Calculated properties

Within AM05, AlGa3O8Ti [Cm] (at 15 GPa) is found to have a calculated band gap of 2.81 eV.
Ti4Al3 [P6/mmm] was studied in DFT (PBEsol), where its density of states within about 0.2 eV of the Fermi level equals 0.592 states/eV per atom, its shear modulus (Hill average) equals 97.72 GPa, its Young's modulus (Hill average) equals 231.6 GPa, its elastic constant C11 equals 265.7 GPa, its elastic constant C12 equals 45.14 GPa and its elastic constant C13 equals 61.19 GPa.
Co3TaZn2 [P4/mmm] was studied in optB88-vdW, where its net moment equals 0.01 μB per atom.
Within PET-OMAD-S (machine-learned potential), AgRh2Y3 [P4/mmm] (-1.5% biaxial strain in the (001) plane) is found to have a lowest optical phonon at the zone centre (negative if imaginary) of 63.64 cm⁻¹.
Within DFT (PBEsol), PtRuSc2 [P4/mmm] (+2% biaxial strain in the (100) plane) is found to have a lattice constant c of 6.424 Å, a density of 9.479 g/cm³, a mean distance to the nearest neighbour of 2.784 Å, a shortest distance from Sc to its first shell of neighbours of 2.766 Å, a longest distance from Sc to its first shell of neighbours of 3.336 Å and a strain normal to the (100) plane of -1.312 %.
AgI5Na4 [Immm] was studied in evGW0@r2SCAN, where its calculated band gap equals 4.34 eV.
AgCaGaSSe2 [P1] was studied in SOGGA11 (remark: doubtful: it includes the strain energy of another functional's geometry), where its energy of formation equals -0.84 eV per atom.
Within r2SCAN+rVV10, BrI5MnRb2 [I4mm] is found to have an energy of formation of -1.35 eV per atom.